[vdW-DF-cx] MgZrIrAl (F-43m), (110) surface, 4.5 Å film: E_vac − E_VBM = 3.23 eV
[rVV10] Sn2PtSe6 (C2/m), sheet, 2 layers: E_vac − E_VBM = 5.70 eV